DFT results

With r²SCAN, we obtain for BaLaPd₂ (space group P2₁/m, #11) an energy of formation of -0.7 eV per atom.